Calculated properties

Crystal  Space group  Method  Formation energy from the elements [eV/atom]
monoclinic PdMnTe<sub>2</sub>Se<sub>2</sub>  #10  DFT-PBEsol  -0.31
GeSi4  R3m  DFT-PBEsol  0.01
EuCo6Ge6  Cmcm  PBE+U  -0.24
rhombohedral ordered Cd<sub>0.5</sub>Zn<sub>0.5</sub>SnO<sub>3</sub>  #146  PBE+D3  -1.40